{"formula": "TiTaSi", "sg": "I4/mmm", "xc": "r2SCAN", "ρ [g/cm^3]": 9.13, "signed distance to the hull of all other phases (positive above) [meV atom⁻¹]": 76, "cohesive energy E_c [eV per atom]": 6.37, "N(E_F) [per eV per atom]": 0.40}
{"formula": "(C6H16O2N2)(HI2O6)(IO3)", "sg": "P2_1", "xc": "r2SCAN+rVV10", "ρ [g/cm^3]": 3.00, "signed distance to the hull of all other phases (positive above) [meV atom⁻¹]": 419, "cohesive energy E_c [eV per atom]": 3.82}
{"formula": "yttrium sulfide Y2S3", "sg": "Pnma", "lab value": "Y2S3 (P21/m): cohesive energy 5.91 eV per atom (heats of formation); Y2S3 (monoclinic, P21/m): density 3.87 g/cm³ (theoretical density)", "xc": "r2SCAN", "ρ [g/cm^3]": 4.20, "signed distance to the hull of all other phases (positive above) [meV atom⁻¹]": 17, "cohesive energy E_c [eV per atom]": 5.81}
{"formula": "bismuth palladium telluride BiPd2Te3", "sg": "P-3m1", "xc": "r2SCAN+rVV10", "ρ [g/cm^3]": 8.87, "signed distance to the hull of all other phases (positive above) [meV atom⁻¹]": 22, "cohesive energy E_c [eV per atom]": 3.49, "N(E_F) [per eV per atom]": 0.51}
{"formula": "BaDy2NiO5", "sg": "Immm", "xc": "HSE06", "ρ [g/cm^3]": 8.17, "signed distance to the hull of all other phases (positive above) [meV atom⁻¹]": 8}
{"formula": "wurtzite GaAs", "sg": "P63mc", "lab value": "GaAs (F-43m): density 5.31 g/cm³ (crystalline), cohesive energy 156 kcal/mol", "xc": "r2SCAN+rVV10", "ρ [g/cm^3]": 5.34, "signed distance to the hull of all other phases (positive above) [meV atom⁻¹]": 12, "cohesive energy E_c [eV per atom]": 3.48}
{"formula": "Ge2Sb2Se5", "sg": "P-3m1", "xc": "r2SCAN+rVV10", "ρ [g/cm^3]": 5.81, "signed distance to the hull of all other phases (positive above) [meV atom⁻¹]": 41, "cohesive energy E_c [eV per atom]": 3.25}
{"formula": "intermetallic ScAu8", "sg": "I4/mmm", "xc": "r2SCAN", "ρ [g/cm^3]": 16.81, "signed distance to the hull of all other phases (positive above) [meV atom⁻¹]": 50, "cohesive energy E_c [eV per atom]": 3.76, "N(E_F) [per eV per atom]": 0.39}
{"formula": "GaAl(PO4)2", "sg": "P3_121", "xc": "r2SCAN", "ρ [g/cm^3]": 3.08, "signed distance to the hull of all other phases (positive above) [meV atom⁻¹]": 1, "cohesive energy E_c [eV per atom]": 5.58}
{"formula": "manganese boride Mn5B6", "sg": "Cmmm", "xc": "revTPSS", "ρ [g/cm^3]": 6.47, "N(E_F) [per eV per atom]": 0.39}
{"formula": "RbHTeO3", "sg": "P-1", "xc": "r2SCAN", "ρ [g/cm^3]": 4.23, "signed distance to the hull of all other phases (positive above) [meV atom⁻¹]": 4, "cohesive energy E_c [eV per atom]": 3.67}
{"formula": "RbBaBr3", "sg": "R3c", "xc": "r2SCAN+rVV10", "ρ [g/cm^3]": 3.53, "signed distance to the hull of all other phases (positive above) [meV atom⁻¹]": 84, "cohesive energy E_c [eV per atom]": 3.75}
{"formula": "rock-salt HfC", "sg": "Fm-3m", "lab value": "density 12.3 g/cm³ (fcc), cohesive energy 380 kcal/mol, or 8.24 eV per atom", "xc": "r2SCAN", "ρ [g/cm^3]": 12.66, "signed distance to the hull of all other phases (positive above) [meV atom⁻¹]": -79, "cohesive energy E_c [eV per atom]": 8.07, "N(E_F) [per eV per atom]": 0.12}
{"formula": "Fe3PbGe2", "sg": "Cmmm", "xc": "r2SCAN", "ρ [g/cm^3]": 8.82, "signed distance to the hull of all other phases (positive above) [meV atom⁻¹]": 192, "cohesive energy E_c [eV per atom]": 3.95, "N(E_F) [per eV per atom]": 0.33}
{"formula": "Mg2Cd3TeS4", "sg": "C2", "xc": "r2SCAN", "ρ [g/cm^3]": 4.09, "signed distance to the hull of all other phases (positive above) [meV atom⁻¹]": 65, "cohesive energy E_c [eV per atom]": 3.12}
{"formula": "Li2CeN2", "sg": "P-3m1", "xc": "r2SCAN", "ρ [g/cm^3]": 5.02, "signed distance to the hull of all other phases (positive above) [meV atom⁻¹]": -145, "cohesive energy E_c [eV per atom]": 4.46}
{"formula": "neodymium cobalt silicide NdCoSi3", "sg": "I4mm", "xc": "r2SCAN", "ρ [g/cm^3]": 5.88, "signed distance to the hull of all other phases (positive above) [meV atom⁻¹]": -2, "N(E_F) [per eV per atom]": 0.34}
{"formula": "Li4Fe3AlO8", "sg": "R-3m", "xc": "r2SCAN+U", "ρ [g/cm^3]": 4.10, "signed distance to the hull of all other phases (positive above) [meV atom⁻¹]": 34}
{"formula": "nickel vanadium oxide NiVO4", "sg": "C2/c", "xc": "r2SCAN+U", "ρ [g/cm^3]": 4.30, "signed distance to the hull of all other phases (positive above) [meV atom⁻¹]": 122}
{"formula": "Fe2Co3Al", "sg": "P-3m1", "xc": "r2SCAN", "ρ [g/cm^3]": 7.66, "signed distance to the hull of all other phases (positive above) [meV atom⁻¹]": -2, "cohesive energy E_c [eV per atom]": 4.86, "N(E_F) [per eV per atom]": 0.15}
{"formula": "marcasite-type CrSb2", "lab value": "density 7.25 g/cm³ (loellingite, 80 K)", "xc": "r2SCAN", "ρ [g/cm^3]": 6.98, "signed distance to the hull of all other phases (positive above) [meV atom⁻¹]": 16, "cohesive energy E_c [eV per atom]": 2.94, "N(E_F) [per eV per atom]": 0.24}
{"formula": "barium zinc selenide Ba2ZnSe3", "sg": "Pnma", "xc": "r2SCAN+rVV10", "ρ [g/cm^3]": 5.40, "signed distance to the hull of all other phases (positive above) [meV atom⁻¹]": -16, "cohesive energy E_c [eV per atom]": 4.25}
{"formula": "beryllium telluride BeTe", "sg": "F-43m", "lab value": "density 5.09 g/cm³ (zincblende, calculated density)", "xc": "SCAN", "ρ [g/cm^3]": 5.04}
{"formula": "Y6In3O", "sg": "Cmc21", "xc": "r2SCAN", "ρ [g/cm^3]": 5.43, "signed distance to the hull of all other phases (positive above) [meV atom⁻¹]": 105, "cohesive energy E_c [eV per atom]": 4.46, "N(E_F) [per eV per atom]": 0.51}
{"formula": "rock salt LiI", "lab value": "density 4.061 g/cm³ (single crystal, 298 K), cohesive energy 2.8 eV per atom (from formation heats)", "xc": "r2SCAN", "ρ [g/cm^3]": 4.08, "signed distance to the hull of all other phases (positive above) [meV atom⁻¹]": 23, "cohesive energy E_c [eV per atom]": 2.78}
{"formula": "NaSCN", "sg": "Pnma", "lab value": "density 1.73 g/cm³ (rhombic, 293 K)", "xc": "r2SCAN", "ρ [g/cm^3]": 1.79, "signed distance to the hull of all other phases (positive above) [meV atom⁻¹]": 60, "cohesive energy E_c [eV per atom]": 4.56}
{"formula": "Ta2VRu", "sg": "Fm-3m", "xc": "r2SCAN", "ρ [g/cm^3]": 13.69, "signed distance to the hull of all other phases (positive above) [meV atom⁻¹]": 33, "cohesive energy E_c [eV per atom]": 7.00, "N(E_F) [per eV per atom]": 0.47}
{"formula": "Fe4Ni3", "sg": "P-1", "xc": "r2SCAN", "ρ [g/cm^3]": 8.39, "signed distance to the hull of all other phases (positive above) [meV atom⁻¹]": 29, "cohesive energy E_c [eV per atom]": 4.72, "N(E_F) [per eV per atom]": 0.69}
{"formula": "LaCrAsO", "sg": "P4/nmm", "xc": "r2SCAN", "ρ [g/cm^3]": 6.19, "signed distance to the hull of all other phases (positive above) [meV atom⁻¹]": -24, "cohesive energy E_c [eV per atom]": 5.31, "N(E_F) [per eV per atom]": 0.51}
{"formula": "GeSe", "sg": "R-3m", "lab value": "GeSe (Pnma): density 5.6 g/cm³, cohesive energy 642 kJ/mol (heats of formation)", "xc": "r2SCAN+rVV10", "ρ [g/cm^3]": 5.30, "signed distance to the hull of all other phases (positive above) [meV atom⁻¹]": -15, "cohesive energy E_c [eV per atom]": 3.62}
{"formula": "C1b MnPtSn", "xc": "r2SCAN", "ρ [g/cm^3]": 10.25, "cohesive energy E_c [eV per atom]": 4.61, "N(E_F) [per eV per atom]": 0.56}
{"formula": "barium aluminum hydride BaAl2H8", "sg": "R-3m", "xc": "r2SCAN", "ρ [g/cm^3]": 2.28, "signed distance to the hull of all other phases (positive above) [meV atom⁻¹]": 39, "cohesive energy E_c [eV per atom]": 2.80}